First-principles data

Compound	Symmetry	Functional	Remark	Mean density of states in a window of roughly ±0.4 eV centred on E_F [states/eV per atom]	Spin polarisation of the electronic states near the Fermi level [%]	Largest single-site spin moment (m_max) [μ_B]
ZrTiF6	No. 225	vdW-DF-C09	not the ground state	0.441	91.03	1.463